{"formula": "MgPb3S4", "sg": "C2/m, monoclinic", "xc": "DFT-HSE06", "formation energy [eV per atom]": -0.78}